{"compound": "WO2Cl2", "space_group": "Pmc21", "system": "interstitial W", "method": "r2SCAN+rVV10 with HSE06 band edges", "(4+/3+) defect level above the top of the valence band [eV]": 1.39, "(4+/3+) defect level below the bottom of the conduction band [eV]": 1.80, "(3+/2+) defect level above the top of the valence band [eV]": 2.57, "(3+/2+) defect level below the bottom of the conduction band [eV]": 0.63}
{"compound": "BaAuSeF", "space_group": "Cmme", "system": "(111) surface, ending in half a plane of Au over Se, from the bulk band edges", "method": "r2SCAN meta-GGA", "ionization potential (IP) [eV]": 5.11}
{"compound": "FeB-type SiTi", "system": "Zr as a dilute alloying solute", "method": "r2SCAN meta-GGA", "remark": "it replaces Ti", "dissolution energy at saturation [eV]": 0.33, "ΔV [Å³ per solute atom]": 6.5}
{"compound": "As4CdSi2Zn", "space_group": "I-4", "system": "(100) surface, terminated by As over As and CdZnSi2, from the bulk band edges", "method": "HSE06 hybrid DFT", "E_vac − E_CBM [eV]": 3.62}